When TeS7 (space group P21/c) (light: 450, lifetime: 1, gap: HSE06, bands: semilocal) is calculated with AMSET (on r2SCAN's bands), the mobility of electrons in the cell is 34.7 cm²/(V s) and the mobility of holes in the cell is 15.2 cm²/(V s).